Simulation summary

1. O vacancy near the amorphous Al2O3/amorphous In3GaZn2O8 interface, mixed Ga/In/Zn coordination (1/1/2), 6.8 Å inside a-In3GaZn2O8 from interface 1, E_F at the top of the a-In3GaZn2O8 valence band, μ set by molecular O2: HISS (remark: one site in one model; includes a wider rearrangement of the stack; not converged with the cell's size; an unsure charge correction; a lower structure may be missing; not checked against measurements) formation energy (q = +2) -2.26 eV
2. the reaction AlH2* → AlH* + H* on Rh(111): harmonic transition-state theory on r²SCAN+rVV10//rev-vdW-DF2 (remark: the same calculation in rev-vdW-DF2 missed its lab check on barriers; a bond is so stretched that an adsorbate may be little more than its pieces; the slab's lower magnetic state isn't used) log10 k_fwd (s⁻¹) at 200 °C 13.0, log10 k_fwd (s⁻¹) at 300 °C 13.0, log10 k_fwd (s⁻¹) at 400 °C 13.1
3. amorphous oxide with a metal composition of In:Ga:Zn = 1:1:4, Zn atom (bonded to 5 O at 2.02 to 2.23 Å), non-defective cell, melt-quench realization 2: r²SCAN (remark: such values missed their lab check; a learned potential made the glass) ⁶⁷Zn NQCC (C_Q) 9.5 MHz, electric field gradient asymmetry parameter 0.30
4. diamond cubic Si in Fd-3m, nearest-neighbor N_{Si}–C_{Si} pair, charge 0, spin 1/2, about C3v symmetry, nucleus: Si with 1 C at 1.90 Å and 3 Si at 2.38 to 2.41 Å, 1.9 Å from the atom with the most spin, mean of 3 alike: PBEsol on HSE06 geometries (remark: sensitive to the k-mesh) net spin within the atom's Voronoi cell 0.012 electrons
5. TaCl5 on non-crystalline Si3N4 with surface densities of 4.3 NH2 and 4.3 NH per nm², intact molecule, surface coverage 0.86 nm^-2: r²SCAN+rVV10 (remark: not checked against measurements; one small patch, and a learned potential made the glass; the surface is metastable, as it has a lower form; a bond of the surface opens) adsorption energy (negative if bound) -1.99 eV
6. single Pt adatom on suspended graphene with a 555-777 divacancy (3 pentagons, 3 heptagons): HSE06+rVV10 on r²SCAN+rVV10 geometries (remark: the same calculation in r2SCAN+rVV10 missed its lab check) depth of the deepest binding site below the free-atom energy (positive if bound) 2.58 eV, transition-state energy relative to the isolated atom, for passage through the sheet 0.54 eV, ΔE at the most stable site, relative to an adatom on the defect-free sheet -0.98 eV, energy relative to an adatom on the pristine sheet at the transition state for passing through 2.14 eV
7. gas-phase dissociative ionization e⁻ + InMe2(SiMe3) → InMe(SiMe3) + CH3⁺ + 2 e⁻: ωB97M-V//ωB97X-D3(BJ) (remark: not checked against measurements) thermochemical reaction threshold ΔE(0 K) 12.43 eV
8. cubic zinc-blende AlN with 45.8% of the cations substituted by Sc, σ = 0, single SQS configuration, Al26Sc22N48: HSE06 on r²SCAN+rVV10 geometries (remark: this method missed its lab check) computed energy gap (counting any defect levels) 3.87 eV
9. hydroxylated MgO(111), with 13.1 bridging OH per nm², band of the umbrella of CH3 bonded to Si (3 modes per cell) at the reacting site after the step O-H* + SiMe3(NMe2) → O-SiMe3* + HNMe2, 0.9 nm² cell: GGA-PBEsol (remark: not checked against measurements; the product may have lower forms) IR intensity per cell with the field normal to the surface 31 km/mol
10. zinc-blende GaAs in F-43m, As_{Ga} defect, energetically preferred configuration in each charge state: HSE defect relaxation volume in charge state +1 at E_F = E_VBM 8.2 Å3, relaxation volume in charge state +1 with the Fermi level at the conduction band minimum 26.9 Å3, rate of change of the formation energy with equibiaxial tensile strain in (001), charge +1, Fermi level at the top of the valence band -42 meV/%, dE_f/dε (uniaxial stress ∥ [110], tensile ε > 0, q = +1, E_F = E_VBM) -21 meV/%
11. amorphous oxide with a metal composition of In:Ga:Zn = 1:3:2, O atom (neighbours Ga at 1.85 Å (which has 4 O), Ga at 1.99 Å (4 O), Zn at 1.99 Å (4 O), In at 2.37 Å (5 O); 2.45 Å from the defect) at an O vacancy (charge 0; the missing O was bonded to 2 In and 1 Ga; nearest metals In at 1.6 Å, Ga at 1.9 Å, In at 2.0 Å, Ga at 3.2 Å and Ga at 3.2 Å): r²SCAN with a full core hole (remark: such values missed their lab check; a learned potential made the glass) shift in the O K-edge absorption threshold with respect to the same atom without the defect -0.74 eV, ΔE_centroid (O K-edge XAS, relative to the same atom without the defect) -0.04 eV
12. Cl-covered cubic TaN(100) at a coverage of 1.3 Cl atoms/nm², starting from the clean surface, removal of one surface atom as TaCl(g), periodic surface cell, 0.77 nm² in area: RPBE//r²SCAN+rVV10 (remark: not checked against measurements; an upper bound; the starting surface has a lower form) removal energy at the easiest site found, with any ligands taken from the surface 7.34 eV
13. amorphous InGaZnO4 of low density (5.24 g/cm³), O atom (of a hydroxyl; neighbours In at 2.14 Å (which has 5 O), In at 2.16 Å (5 O), Zn at 2.26 Å (5 O); H at 0.984 Å; 0.98 Å from the defect) at interstitial H (charge +1; as a hydroxyl; nearest metals In at 2.6 Å, Zn at 2.6 Å, Ga at 2.7 Å, In at 2.8 Å and Zn at 2.8 Å), 1 eV broadening, energy scale calibrated to ZnO's measured peak: r²SCAN with half a core hole (remark: not checked against measurements; a learned potential made the glass) O K-edge absorption cross section at the 1st of 2 peaks 0.90 Mb, σ_peak (O K-edge, 2nd of 2 peaks) 1.17 Mb
14. In-Ga-O in the amorphous phase (In:Ga at. ratio 1:5), O atom (bonded to 2 In and 2 Ga; 3.96 Å from the defect) at an O vacancy holding two H (charge +2; as one H on metal and a hydroxyl; the missing O was bonded to 1 In and 3 Ga; nearest metals Ga at 1.9 Å, Ga at 2.2 Å, Ga at 2.3 Å, In at 2.5 Å and Ga at 3.6 Å): LAK on r²SCAN geometries (remark: such values missed their lab check; a learned potential made the glass; the sign means little, as η is near 1) ¹⁷O C_Q 1.84 MHz
15. silyl-transfer reaction SiH3Cl + SiH4 → Si2H6 + HCl in the gas phase: r²SCAN-D4//ωB97X-D3(BJ) (remark: not checked against measurements) ΔH_rxn at 298 K 85.5 kJ/mol
16. gas-phase OH⁺ formation via e⁻ + SnH(OH)3 → SnH(OH)2 + OH⁺ + 2e⁻: r²SCAN-D4//ωB97X-D3(BJ) (remark: not checked against measurements) thermochemical reaction threshold ΔE(0 K) 16.71 eV
17. orthorhombic Li4La3Ge4 in Immm, structure optimized with r2SCAN, axes chosen so that c > b > a: PBEsol + Boltzmann transport with a constant mean free path (remark: the same calculation in r2SCAN missed its lab check; so anisotropic that a polycrystal's value can lie far from the mean) weak-field ordinary Hall coefficient at 295 K with the magnetic field along the a axis -5.43 ×10⁻¹⁰ m³/C, ordinary Hall coefficient R_0 at 295 K in a weak field parallel to b (negative for electron-like carriers) 12.5 ×10⁻¹⁰ m³/C, initial slope dρ_H/dB of the ordinary Hall resistivity at 295 K for B ∥ c (negative if electron-like) 16.7 ×10⁻¹⁰ m³/C, ordinary Hall effect (OHE) coefficient averaged over orientations at 295 K (weak field, negative for electrons) 7.90 ×10⁻¹⁰ m³/C
18. the gas-phase reaction Ga(MeCp)3 → Ga(MeCp)2 + MeCp: a collision-limit estimate on PBE0-D3(BJ) (remark: not checked against measurements) log10 k_∞ (s⁻¹), upper bound, 200 °C -5.1, log10 k_∞ (s⁻¹), upper bound, 300 °C -0.5, log10 k_∞ (s⁻¹), upper bound, 400 °C 2.8
19. single substitutional N impurity in the surface plane of Ta(110), structural relaxation displaces nitrogen from the site: RPBE on rescaled rev-vdW-DF2 geometries (remark: the same calculation in rev-vdW-DF2 missed its lab check on pure metals) substitution energy of N for Ta (N referenced to gas-phase NH3 minus 3/2 H2, Ta to solid Ta) -0.32 eV, segregation energy ΔE_seg referenced to a like site 4.6 Å beneath the surface (negative values favour this site) -1.42 eV
20. cubic Nb in Im-3m, Y substituting for Nb at the unstable stacking fault for 1/2[1-11] slip on (110): PBEsol on r²SCAN geometries (remark: not checked against measurements) segregation energy at the site closest to the fault plane (negative = bound) -0.514 eV
21. wurtzite-type GaN with boron substituted on 12.5% of the cation sites, fully relaxed, single Ga42B6N48 SQS, single domain: GGA-PBEsol (remark: the same calculation in r2SCAN+rVV10 missed its lab check) piezoelectric strain constant d31 -1.0 pm/V, piezoelectric strain constant d15 -2.1 pm/V
22. baddeleyite (ZrO2), Mn_{Zr} defect, energetically preferred configuration in each charge state: DD-r²SCAN (remark: not checked against measurements) (0/−1) charge transition level above the VBM 2.26 eV, pressure coefficient of the (0/-1) charge transition level with respect to the valence band edge 35 meV/GPa, rate of change with pressure of E_C − E_T for the (0/-1) level -33 meV/GPa
23. quartz-type GeO2, Na_{Ge} defect: HSE (remark: this charge state isn't settled) r_min(Na–O), charge state q = -3 2.19 Å, off-centre displacement of the Na atom at charge -3 0.27 Å
24. rutile-type TiO2 with 1 V on the Ti sublattice and 1 N on the O sublattice per 8-formula-unit cell, most stable of the configurations tested, unstressed, monoclinic Cm: r²SCAN+rVV10 (remark: not checked against measurements) O contribution to the valence band maximum 0.82, N contribution to the valence band maximum 0.09, V contribution to the valence band maximum 0.05, CBM V fraction 0.51, CBM Ti fraction 0.41, CBM O fraction 0.07